DFT results

Formula & Space group & Case & Theory & Remark & Result & experiment \\
\hline
Cd$_{2}$Sn$_{2}$SbP$_{3}$ & No. 5 & cadmium monovacancy & DD-RSH-CAM & further charges may be stable & transition level above valence band (0/-2) 0.62 eV; transition level below conduction band (0/-2) 0.17 eV & - \\
MgCdGe$_{2}$As$_{4}$ & No. 82 & germanium monovacancy, 2d position, fractional coordinates 0, 0.5, 0.75 & DFT-HSE06 & - & transition level above valence band (+2/0) 0.14 eV; transition level below conduction band (+2/0) 0.97 eV & - \\
Cu$_{2}$TiSe$_{3}$ & No. 12 & copper self-interstitial & DFT-HSE06 & - & transition level above valence band (+1/0) 0.61 eV; transition level below conduction band (+1/0) 0.23 eV & - \\
W$_{3}$Te$_{2}$Se$_{4}$ & No. 187 & tungsten monovacancy, position 1a, x/a = 0, y/b = 0, z/c = 0 & DFT-HSE06 & - & transition level above valence band (+1/0) 0.39 eV; transition level below conduction band (+1/0) 0.70 eV; transition level above valence band (0/-1) 0.78 eV; transition level below conduction band (0/-1) 0.31 eV; transition level above valence band (-1/-2) 0.99 eV; transition level below conduction band (-1/-2) 0.10 eV & - \\
a-O-Sr-Ti (20 at.% Sr and 20 at.% Ti, balance O) & - & aluminum interstitial, site-averaged & DFT-HSE06 & this method failed its lab check; a learned potential made the glass; the carrier often lies away from the defect & transition level above valence band (+3/+2) 3.52 eV; transition level below conduction band (+3/+2) 1.28 eV; transition level above valence band (+2/+1) 3.73 eV; transition level below conduction band (+2/+1) 1.08 eV; transition level above valence band (+3/+1) 3.62 eV; transition level below conduction band (+3/+1) 1.18 eV & - \\
ordered Hf$_{0.875}$Ti$_{0.125}$O$_{2}$ & No. 1 & niobium replacing hafnium, position 1a, x/a = 0.48, y/b = 0.48, z/c = 0.5 & r2SCAN with HSE06 band edges & further charges may be stable & transition level above valence band (+1/0) 3.96 eV; transition level below conduction band (+1/0) 0.79 eV & - \\
double perovskite Ba$_{2}$TmNbO$_{6}$ & - & nitrogen replacing oxygen & r2SCAN with HSE06 band edges & further charges may be stable; 4f levels left out & transition level above valence band (+3/+2) 0.93 eV & - \\
SrZrF6 & Cmme & interstitial Sr & DD-RSH-CAM & further charges may be stable & transition level above valence band (+1/0) 10.37 eV; transition level below conduction band (+1/0) 2.21 eV & - \\
rhombohedral perovskite lanthanum aluminate & - & hafnium-calcium pair ($\mathrm{Hf_{Al}}$–$\mathrm{Ca_{La}}$) & DFT-HSE06 & - & transition level above valence band (+1/0) 0.18 eV; transition level below conduction band (+1/0) 5.28 eV & - \\
sapphire (alumina) & - & rhenium replacing aluminum & r2SCAN with HSE06 band edges & - & transition level above valence band (+4/+3) 0.87 eV; transition level below conduction band (+4/+3) 7.23 eV; transition level above valence band (+3/+2) 1.44 eV; transition level below conduction band (+3/+2) 6.65 eV; transition level above valence band (+2/+1) 2.23 eV; transition level below conduction band (+2/+1) 5.87 eV & - \\
KSnO(PO$_{4}$) & No. 33 & aluminum replacing tin, position 4a, x/a = 0.25, y/b = 0.75, z/c = 0.8 & r2SCAN with HSE06 band edges & - & transition level above valence band (+1/0) 0.73 eV & - \\
Sc2TeS2 & Immm & interstitial Sc & DFT-HSE06 & further charges may be stable & transition level above valence band (+3/+2) 0.86 eV; transition level below conduction band (+3/+2) 0.66 eV & - \\
marcasite FeS2 & Pnnm & As on S's site & DFT-HSE06 & - & transition level above valence band (0/-1) 0.99 eV; transition level below conduction band (0/-1) 1.25 eV & - \\
BeZnGe$_{2}$As$_{4}$ & No. 82 & hydrogen interstitial & DFT-HSE06 & - & transition level above valence band (+1/-1) 0.88 eV; transition level below conduction band (+1/-1) 0.42 eV & - \\
half-Heusler TaPtGa & - & tantalum monovacancy & DFT-HSE06 & - & transition level above valence band (-2/-3) 1.02 eV; transition level below conduction band (-2/-3) 0.61 eV & - \\
keutschite (AgCu$_{2}$AsS$_{4}$) & - & molybdenum replacing arsenic & DFT-HSE06 & - & transition level above valence band (+1/0) 0.51 eV; transition level below conduction band (+1/0) 0.69 eV; transition level above valence band (0/-1) 0.89 eV; transition level below conduction band (0/-1) 0.31 eV & - \\
CuNb$_{13}$O$_{33}$ & No. 12 & niobium-on-copper antisite & r2SCAN with HSE06 band edges & further charges may be stable; By its imaginary polar vibration the perfect crystal would distort at 0 K, and these numbers are for the undistorted form & transition level above valence band (+4/+3) 0.97 eV; transition level below conduction band (+4/+3) 1.01 eV; transition level below conduction band (+3/+2) 0.40 eV & - \\
zinc-blende indium arsenide & - & niobium replacing indium & DFT-HSE06 & - & transition level above valence band (+2/+1) 0.03 eV; transition level below conduction band (+2/+1) 0.39 eV; transition level above valence band (+1/0) 0.35 eV; transition level below conduction band (+1/0) 0.07 eV & - \\
chalcopyrite Ga$_{0.5}$Al$_{0.5}$As & - & aluminum self-interstitial & r2SCAN with HSE06 band edges & further charges may be stable & transition level above valence band (+3/+1) 0.23 eV; transition level below conduction band (+3/+1) 1.85 eV & - \\
wurtzite zinc oxide & - & hydrogen replacing oxygen & DFT-HSE06 & further charges may be stable & transition level above valence band (+1/0) 2.49 eV & ZnO (P63mc): defect level below the conduction band = 47 meV, or 0.047 eV (for H, donor, hydrogen-oxygen vacancy centre) \\
Ba$_{2}$WO$_{3}$F$_{4}$ & No. 9 & tungsten self-interstitial & r2SCAN with HSE06 band edges & further charges may be stable & transition level above valence band (+6/+5) 2.00 eV; transition level below conduction band (+6/+5) 3.30 eV; transition level above valence band (+5/+4) 3.00 eV; transition level below conduction band (+5/+4) 2.30 eV; transition level above valence band (+4/+3) 3.32 eV; transition level below conduction band (+4/+3) 1.97 eV & - \\
ScSbSe3 & R3m & Se vacancy, site 3a at 0 0 0.82 & DFT-HSE06 & further charges may be stable & transition level above valence band (+2/-2) 0.10 eV; transition level below conduction band (+2/-2) 1.13 eV & - \\
zircon-type bismuth vanadate & - & vanadium-on-bismuth antisite & DD-RSH-CAM & further charges may be stable & transition level above valence band (+2/+1) 0.71 eV & - \\
BaSr$_{2}$MgSi$_{2}$O$_{8}$ & No. 164 & barium monovacancy & DFT-HSE06 & further charges may be stable & transition level above valence band (0/-1) 0.89 eV; transition level below conduction band (0/-1) 5.77 eV & - \\
monoclinic SiAs & C2/m & As vacancy, site 4i at 0.35 0 0.95 & DD-RSH-CAM & further charges may be stable & transition level above valence band (+1/0) 0.20 eV; transition level below conduction band (+1/0) 1.38 eV; transition level above valence band (0/-1) 0.59 eV; transition level below conduction band (0/-1) 0.99 eV & - \\
CdSiSb$_{2}$ & No. 122 & promethium replacing cadmium & DFT-HSE06 & further charges may be stable; 4f levels left out & transition level above valence band (+1/-1) 0.88 eV; transition level below conduction band (+1/-1) 0.06 eV & - \\
AgCuGa$_{2}$Te$_{2}$Se$_{2}$ & No. 5 & fluorine replacing selenium & DFT-HSE06 & - & transition level above valence band (+1/-1) 0.83 eV; transition level below conduction band (+1/-1) 0.36 eV & - \\
cesium tetrafluoroborate (CsBF$_{4}$) & No. 62 & oxygen replacing fluorine, Wyckoff 4c, x = 0.12, y = 0.25, z = 0.56 & r2SCAN with HSE06 band edges & - & transition level above valence band (+2/+1) 0.76 eV & - \\
Cd$_{5}$OS$_{4}$ & No. 119 & nitrogen replacing sulfur, 4f position, fractional coordinates 0, 0.5, 0.66 & DFT-HSE06 & - & transition level above valence band (0/-1) 0.75 eV; transition level below conduction band (0/-1) 0.99 eV & - \\
Ge$_{2}$As$_{2}$Se$_{5}$ & No. 164 & selenium monovacancy, 2d site at (1/3, 2/3, 0.41) & DFT-HSE06 & further charges may be stable; By its imaginary polar vibration the perfect crystal would distort at 0 K, and these numbers are for the undistorted form & transition level above valence band (+2/0) 0.26 eV; transition level below conduction band (+2/0) 0.48 eV & - \\
Ba$_{4}$Hf$_{3}$O$_{10}$ & No. 139 & niobium replacing hafnium, position 2a, x/a = 0, y/b = 0, z/c = 0 & r2SCAN with HSE06 band edges & - & transition level above valence band (+1/0) 4.21 eV; transition level below conduction band (+1/0) 0.97 eV; transition level below conduction band (0/-1) 0.60 eV & - \\
HfSnSi2O7 & C2 & V on Hf's site & r2SCAN with HSE06 band edges & - & transition level above valence band (+1/0) 0.76 eV; transition level below conduction band (+1/0) 3.40 eV; transition level above valence band (0/-1) 1.22 eV; transition level below conduction band (0/-1) 2.95 eV; transition level above valence band (-1/-2) 2.45 eV; transition level below conduction band (-1/-2) 1.72 eV & - \\